SrCaTi2F12 in R-3m / PBEsol / energy of formation: -3.60 eV per atom
Sc2AuGa3 in P3m1, (11-20) surface, 8.6 Å film / PET-OMAD-S (machine-learned potential) / surface energy: 1.40 J/m²
orthorhombic AuCu4Pt4 in #44 / PBEsol / volume: 13.7 Å³ per atom
trigonal La3SSb2 in #164, (10-10)-oriented surface, t_film = 3.8 Å / r2SCAN / mean distance to the nearest neighbour: 2.923 Å / distance between the film's outermost nuclei: 2.880 Å / shortest distance between two atoms: 2.788 Å
wolframite-type MgMoO4 in #13 / r2SCAN / energy of formation: -2.49 eV per atom [experimental value: MgMoO4 (C2/m): formation enthalpy = -1401.2 kJ/mol, or -2.4205 eV/atom (298 K)]
orthorhombic ordered LaHf0.5Zr0.5Pt in #72, (001)-oriented surface, t_film = 9.3 Å / optB88-vdW / density of states within about 0.2 eV of the Fermi level: 1.061 states/eV per atom
orthorhombic Al2Ga6P2Sb5Si in #38, large pair separation / r2SCAN+rVV10 / interaction energy of the pair (negative for attraction): 0.070 eV
ScInS2 in P63/mmc, (11-20) surface, 3.7 Å film / PBEsol / surface energy: 0.52 J/m²